First-principles data

Crystal & Case & Functional & Remark & Result \\
\hline
the aqueous cleavage of the Si-O bond of Si(CH3)-O at a corner of the cage Si4O6, whose other corners bear H (a cluster model of a low-k organosilicate) by HF2⁻ & 3 further explicit waters, etchant at 1 mol/L, associative path & ωB97M-V/C-PCM//B3LYP-D4 & this method missed its lab check; the change with temperature is unreliable & log10 of the per-bond transition state theory rate in s⁻¹ at 80 °C in 1 M etchant 3.8 \\
aqueous cleavage of the Si-H bond of Si(BH3⁻)(SiH3)(OH)-H (a cluster model of silicon with boron) by water & in neat water with 3 additional explicit waters, direct route without adduct formation & ωB97M-V/C-PCM//B3LYP-D4 & this method missed its lab check; the change with temperature is unreliable & decadic logarithm of the Eyring–Polanyi rate per bond in s⁻¹ at 80 °C in neat water -11.2; decadic logarithm of the Eyring–Polanyi rate per bond in s⁻¹ at 160 °C in neat water -8.4 \\
aqueous cleavage of the Si-O bond of SiF3-OSO2OH (a cluster model of SiO2 in sulfuric acid) by water (helped by H3PO4) & 3 additional explicit H₂O, etchant at 1 mol L⁻¹, associative reaction path & PBE0-D3(BJ)/SMD//B3LYP-D4 & this method missed its lab check; the change with temperature is unreliable; a lower path may exist & log10 of the per-bond transition state theory rate in s⁻¹ at 80 °C in 1 M etchant 7.7; log10 of the per-bond transition state theory rate in s⁻¹ at 160 °C in 1 M etchant 8.8 \\
neutral Si–Ge bond hydrolysis in SiH₂(OH)–Ge(SiH₃)₃ (SiGe cluster model) in water & microsolvated by 3 additional waters, in pure water, associative channel & ωB97M-V/C-PCM//B3LYP-D4 & this method missed its lab check; the change with temperature is unreliable; ωB97M-V's barriers for Ge and SiGe are far above those from measured etch rates & decadic logarithm of the Eyring–Polanyi rate per bond in s⁻¹ at 80 °C in neat water 2.6; decadic logarithm of the Eyring–Polanyi rate per bond in s⁻¹ at 160 °C in neat water 3.2 \\
the aqueous cleavage of the Ge-Si bond of GeH3-SiH3 (a cluster model of SiGe) by OH⁻ & 3 further explicit waters, etchant at 1 mol/L, direct path with no adduct & PBE0-D3(BJ)/SMD//B3LYP-D4 & this method missed its lab check; the change with temperature is unreliable; ωB97M-V's barriers for Ge and SiGe are far above those from measured etch rates & log10 of the per-bond transition state theory rate in s⁻¹ at 80 °C in 1 M etchant -5.2 \\
Si–N bond cleavage in the silicon nitride cluster model Si(NH₂)₂(OH)-NHSiH₃ by HF with H₃PO₄ in aqueous solution & associative reaction path, 1 M etchant as a preformed complex, 3 added explicit waters & r2SCAN-D4/SMD//B3LYP-D4 & this method missed its lab check; the change with temperature is unreliable; the vibrations don't confirm a saddle; probably overstates the barrier, as another protonated group would leave first; ωB97M-V's Si-N barriers are far below those from measured etch rates & common logarithm of the transition-state theory (TST) rate per bond per second with 1 molar pre-associated etchant at 80 °C 3.4; common logarithm of the transition-state theory (TST) rate per bond per second with 1 molar pre-associated etchant at 160 °C 5.2 \\
Ge–O bond-breaking reaction of Ge(OH)₃-OGe(OH)₃ (GeO₂ cluster model) in water with NH₂OH as the O-nucleophile & 3 additional explicit H₂O, etchant at 1 mol L⁻¹, associative reaction path & LC-ωPBE-D3(BJ)/SMD//B3LYP-D4 & this method missed its lab check; the change with temperature is unreliable & log10 of the per-bond transition state theory rate in s⁻¹ at 80 °C in 1 M etchant 2.5 \\
OH⁻-induced Si–Si cleavage of Si(OH)₃-SiH₃ in water (cluster model for Si) & 1 further explicit water, etchant at 1 mol/L, associative path & DLPNO-CCSD(T)/CBS//B3LYP-D4 plus ωB97M-V/SMD solvation & this method missed its lab check; the change with temperature is unreliable; with so few waters the separated reactants lie too high, so the etchant seems too reactive & log10 of the per-bond transition state theory rate in s⁻¹ at 80 °C in 1 M etchant 5.1 \\